Calculated properties

r2SCAN run on rutile GeO2:Nb (P42/mnm) with Nb_Ge on 4.17% of Ge sites, 1.5×10²¹ cm⁻³, periodic array of neutral dopants, at the undoped r2SCAN lattice, site symmetry mmm (remark: not checked against measurements) finished: mean NN distance d_NN of Nb = 1.998 Å, d_min(Nb–NN) = 1.989 Å, maximum nearest-neighbour distance of Nb = 2.002 Å, deviation of the niobium position from the ideal site = 0.00 Å, total magnetic moment per dopant = 1 Bohr magnetons, average nearest-neighbor distance of the replaced atom in the undoped crystal = 1.888 Å